gaseous Ti(SiClF2)CpCl2
functional: ωB97X-D3(BJ)
net dipole moment: 5.76 D

gaseous Bi(O2CCF3)3, from the crystal with space group P21/c, 4 formula units per primitive cell
functional: rev-vdW-DF2
permanent electric dipole moment (μ): 3.68 D
average Bi–O bond length: 2.339 Å

gaseous Rh(CH3N(CH3)NH)(PF3)2
functional: ωB97X-D3(BJ)
net dipole moment: 4.96 D

gaseous Ga(PH2)F2
functional: ωB97X-D3(BJ)
net dipole moment: 3.04 D

gaseous Ta(N(CH3)2)(CH3)3Cl
functional: ωB97X-D3(BJ)
net dipole moment: 3.90 D

gaseous W(GeH2Cl)Cl4
functional: ωB97X-D3(BJ)
net dipole moment: 2.60 D

gaseous Ni(EtCp)(SiH3)
functional: ωB97X-D3(BJ)
net dipole moment: 3.16 D

gaseous BBr2SiCl3
functional: ωB97X-D3(BJ)
net dipole moment: 1.04 D

gaseous Ti(C13H21)(C7H7) (C13H21 has SMILES CC(C)(C)c1cc[c-](C(C)(C)C)c1, C7H7 has SMILES C1=CC=C[CH-]C=C1), from the crystal with space group P21/c, 4 formula units per primitive cell, hypothetical packing copied from the Zr analogue
functional: rev-vdW-DF2
permanent electric dipole moment (μ): 2.15 D
average Ti–C bond length: 2.267 Å

single gas-phase pair of neutral Lu and Ta atoms, positive sign corresponds to δ+ on Ta, lowest electronic state obtained
functional: scalar-relativistic r2SCAN
dipole moment at R = 1.5 Å: -0.67 D
dipole moment at R = 1.6 Å: -1.05 D
dipole moment at R = 1.8 Å: -1.84 D
dipole moment at R = 2 Å: -1.47 D
dipole moment at R = 2.2 Å: -0.58 D

gaseous Ti(NH2)2I2
functional: ωB97X-D3(BJ)
net dipole moment: 3.63 D

gaseous RhH(Me-amd)(GeH3)(CO)2, Me-amd: N,N'-dimethylacetamidinate
functional: ωB97X-D3(BJ)
net dipole moment: 3.55 D

gaseous RhH(C2H4)2(acac)F, acac: acetylacetonate
functional: ωB97X-D3(BJ)
net dipole moment: 4.37 D

gaseous InC9H23N2O, the monomer of In2(C7H17N2O)2(Me)4 (C7H17N2O has SMILES CN(C)CC([O-])CN(C)C), from the crystal with space group P-1, 1 formula unit per primitive cell, an ordered model of a disordered crystal
functional: rev-vdW-DF2
permanent electric dipole moment (μ): 3.94 D

gaseous Zr(NH2)4
functional: ωB97X-D3(BJ)
net dipole moment: 0.01 D

gaseous Ti(N(CH3)2)(CH3O)Cl2
functional: ωB97X-D3(BJ)
net dipole moment: 4.16 D

gaseous Mo(CH3)Cp(CO)3
functional: ωB97X-D3(BJ)
net dipole moment: 3.49 D

gaseous Ti(CH2CHCH2)Cl3
functional: ωB97X-D3(BJ)
net dipole moment: 4.35 D

gaseous ZnC5H13NO, the monomer of Zn4(C4H10NO)4(Me)4 (C4H10NO has SMILES CCN([O-])CC), from the P21/c crystal, 4 f.u. per primitive cell
functional: rev-vdW-DF2
permanent electric dipole moment (μ): 1.27 D

gaseous IrH(SiHCl2)Cl(CO)3
functional: ωB97X-D3(BJ)
net dipole moment: 1.58 D

gaseous Zn((CH3)3CNH)(C2H5)
functional: ωB97X-D3(BJ)
net dipole moment: 0.20 D

gaseous MoSF4, from the crystal with space group Pca21, 24 formula units per primitive cell
functional: rev-vdW-DF2
permanent electric dipole moment (μ): 1.55 D

gaseous Ru(C20H28) (C20H28 has SMILES CC(C)(C)C([c-]1cccc1)C([c-]1cccc1)C(C)(C)C), from the crystal with space group Pbca, 8 formula units per primitive cell
functional: rev-vdW-DF2
permanent electric dipole moment (μ): 1.27 D
average Ru–C bond length: 2.171 Å

gaseous W(CO)5(py), name: pentacarbonyl(pyridine)tungsten
functional: ωB97M-V without VV10//ωB97X-D3(BJ)
net dipole moment: 8.14 D